First-principles data

compound	system	theory	remark	result
amorphous SiO2 with 4.1 OH per nm²	reaction O-H* + HfCl4 → O-HfCl3* + HCl at a full inhibitor layer of methanesulfonic acid (bound by MeSO3H + OH* → CH3SO3* + H2O; 3.4 per nm²), 1.45 nm² cell	optB88-vdW//r2SCAN+rVV10	not checked against measurements; one patch of a glass that a learned potential made; the slab has a lower form	E_TS − E(separated reactants) 0.37 eV; energy barrier with respect to the adsorbed state 1.64 eV; ΔE_TS, inhibited minus uninhibited surface, each at its best site 1.06 eV; ΔE, separated reactants → adsorbed products 0.31 eV; ΔE_r for non-interacting reactants going to non-interacting products -0.20 eV
a 5-atom Ir cluster on Ir(111)	lowest form found, unreacted with the surface	RPBE	the same calculation in r2SCAN+rVV10 missed its lab check; a larger cell may hold a lower, longer shape	energy to remove one atom from the cluster as an isolated adatom 1.36 eV